Computed values

At the Boltzmann equation in the hybrid HSE06, with Be's mass set to 65.4 level, chalcopyrite BeGeAs2 (temperature: 300, grain: 20, mass of: Be, mass: 65.4) shows a coherence fraction κ_C/κ_L at 300 K (HSE06 phonon BTE, one element's mass changed) of 0.93 %, a four-phonon scattering fraction for heat-carrying phonons at 300 K (BTE, HSE06, one element's mass changed) of 6.4 %, a MFP above which phonons carry half of the heat at 300 K (HSE06 Boltzmann transport, mass of one element altered) of 141.2 nm, a HSE06 phonon BTE thermal conductivity in the a direction at 300 K with a modified mass for one atomic species of 41.06 W m-1 K-1, a lattice thermal conductivity along the b axis at 300 K from the Boltzmann transport equation in HSE06 with the atomic mass of one element changed of 41.06 W m-1 K-1 and a HSE06 phonon thermal conductivity in the c direction at 300 K from the Boltzmann transport equation with the mass of one atomic species changed of 40.09 W m-1 K-1.
At the r²SCAN+rVV10 level, chalcopyrite copper aluminum selenide shows a net spin moment of 0.00 Bohr magnetons per atom.
According to AMSET without the carriers' screening of phonons (r²SCAN's bands fitted to HSE06's, with spin-orbit coupling), Na2MgSiO4 in #7 has a relative contribution of polar optical phonons to electron scattering in the pure crystal at 600 K of 91 %, an AMSET n-type PF_best/PF_worst at 600 K and the optimal doping for the best axis of 1.0, an AMSET power factor at 600 K and optimal electron doping along the most favourable axis of 1.4 μW/(cm K²), an electrical conductivity at an electron concentration of 10¹⁹ cm⁻³ and 600 K (AMSET) of 14 S/cm and an electron mobility at n = 10¹⁹ cm⁻³ and 600 K (AMSET) of 8 cm2/V·s.
At the r²SCAN level, spinel AlV2O4 in #227 shows a bulk elastic modulus of 216 GPa.
According to r²SCAN's bands fitted to HSE06's (with spin-orbit coupling), strontianite (strontium carbonate) in #62 has an input bandgap (HSE06+SOC) of 6.48 eV.
At the r²SCAN level, SrLaZnRuO6 in #216 shows a largest atomic magnetic moment of 1.55 μ_B, a magnetisation μ_0M of 0.00 T and a FM stabilisation energy against the most favourable competing order of -40 meV per magnetic atom.
According to rev-vdW-DF2, BiSb3Te6 in R3m has a net spin moment of 0.00 Bohr magnetons per atom.
At the r²SCAN level, YHS in #187 shows a high-frequency dielectric constant ε_∞ (r2SCAN) of 7.02.
At the r²SCAN+rVV10 level, S (elemental sulfur) in #154 shows an indirect-gap exciton binding energy corrected for screening by lattice polarization of 0.2610 eV, a lowest exciton binding energy including phonon screening of 0.2610 eV, a radius of the lowest-energy exciton including ionic screening of 5.3 Å, an upper phonon energy cutoff capturing nine-tenths of the lattice contribution to screening of 53 meV and a relative lowering of the binding energy E_b of the lowest-lying exciton, direct or indirect, by lattice polarization of 1 %.
According to HSE, Ba3Bi2TeO9 in #165 has a calculated VBM–CBM gap of 3.06 eV.
At the r²SCAN level, intermetallic YAu8Al4 in #139 shows a calculated VBM–CBM gap of 0.00 eV.
At the the study of doping limits (r²SCAN, against HSE06's band edges) level, chalcopyrite cadmium germanium diphosphide shows an E_F − E_V at the p-type doping limit of -0.07 eV and an n-type doping limit below the CBM of 0.01 eV.
According to optB86b-vdW, rhombohedral silver antimony ditelluride has an E_form of -0.07 eV atom⁻¹. As measured, AgSbTe2 (Fm-3m) has a formation enthalpy of -44.5 kJ/mol, or -0.115 eV/atom (298 K, EMF).
According to r²SCAN+rVV10, tetradymite (Bi2Te2S) in #166 has a r2SCAN Boltzmann-transport lattice thermal conductivity κ_l along the best-conducting direction at 300 K of 2.71 W m-1 K-1.
At the r²SCAN level, Ni5GeAs in #123 shows a crystal density of 8.78 g cm⁻³, a decomposition energy (negative if stable) of 11 meV atom⁻¹, a cohesive energy of 4.52 eV atom⁻¹ and a DOS at E_F of 0.60 per eV per atom.
At the r²SCAN level, ordered In0.5Ga0.5N in #26 shows an E_form of -0.34 eV atom⁻¹.
According to HSE06, on the structure from r²SCAN, hafnium molybdenum oxide (HfMoO4) in #13 has a high-frequency dielectric constant of 5.22.
At the r²SCAN level, Na4WO5 in P-1 shows an E_form of -2.18 eV atom⁻¹.
At the r²SCAN level, Hf2ZrC2 in C2/m shows a crystal density of 10.33 g cm⁻³, a decomposition energy (negative if stable) of -1 meV atom⁻¹, a cohesive energy of 7.68 eV atom⁻¹ and a DOS at E_F of 0.35 per eV per atom.
According to GGA-PBEsol, intermetallic Zr2Zn in #139 has an atomic volume of 19.7 A^3/atom.
According to optB86b-vdW, SnTe2 (tin ditelluride) in #166 has an atomic volume of 31.4 A^3/atom.
According to r²SCAN+rVV10, Li2ZnSiSe4 in #82 has a shear modulus G of 19 GPa and a Young's modulus of 49 GPa.
According to r²SCAN, Ca5Sb2Te2 in #12 has an atomic volume of 36.9 A^3/atom.
According to r²SCAN, zircon-type ScAsO4 in I41/amd has a calculated E_g (direct) of 4.70 eV.